Computed values

HSE06@PBE predicts that a neutral O monovacancy (V_O) (next to 3 Sn) in ordered Sn₀.₇₅Si₀.₂₅O₂ in Cmmm (simulation box of 24 atoms) has a calculated widest DOS gap near the Fermi level E_F of 2.065 eV and a calculated E_LUMO − E_HOMO of 2.065 eV.
SevenNet-l3i5 (machine-learned potential) predicts that Mg₂ZnSi₂GeP₆ in Cm has a shear modulus (VRH average) of 17.97 GPa, an aggregate Young's modulus Y (VRH) of 48.82 GPa, a highest zone-center phonon frequency of the computed cell of 464.6 cm^-1, a Mg₃Si₂GeP₆–Zn₃Si₂GeP₆ mixing energy (P31m endmembers as reference) of -0.687 meV per atom, a Poisson's ratio (Voigt–Reuss–Hill average) of 0.358 and an aggregate compressional wave velocity V_P of 5.432 km s⁻¹.